monoclinic CaLa2PtO6 (space group P2_1/c, no. 14), hole transport by HSE06 + SOC (remark: The holes are so heavy that they may hop rather than move in bands, which the calculation assumes) -> thermoelectric power at room temperature and a carrier density of 1e+18 cm⁻³ 691 uV/K, thermoelectric power at room temperature and a carrier density of 1e+19 cm⁻³ 493 uV/K, thermoelectric power at room temperature and a carrier density of 1e+20 cm⁻³ 299 uV/K, thermoelectric power at room temperature and a carrier density of 1e+21 cm⁻³ 127 uV/K
orthorhombic tungstic oxide (space group P2_12_12_1, no. 19), for T = 600 K by r²SCAN -> 50% thermal conductivity accumulation frequency at 100 nm grain size 91 cm⁻¹, 90% thermal conductivity accumulation frequency at 100 nm grain size 361 cm⁻¹